compound & system & functional & remark & result \\
\hline
low-density amorphous InGaZnO4 (5.53 g/cm³) & Ga atom (bonded to 5 O; 2.98 Å from the defect) at interstitial H (charge -1; as a hydroxyl; nearest metals Zn at 2.5 Å, Ga at 2.6 Å, In at 2.7 Å, Zn at 2.8 Å and Ga at 3.0 Å) & HSE06 on r²SCAN geometries & such values missed their lab check; a learned potential made the glass; the structure isn't a minimum in HSE06; metals trap two of the electrons, and in HSE06 such forms are almost never as stable as charge +1; includes a lasting rearrangement of the glass & C_Q(⁷¹Ga) -15.2 MHz \\
hydroxylated monoclinic ZrO2(-111), with 4.5 bridging OH per nm² & bis(tert-butylimido)bis(dimethylamido)molybdenum adsorbed, 1.33 nm² cell & HSE06-D3(BJ)//r²SCAN+rVV10 & not checked against measurements; includes a rearrangement of the surface & molecular E_ads, negative for exothermic adsorption -2.44 eV \\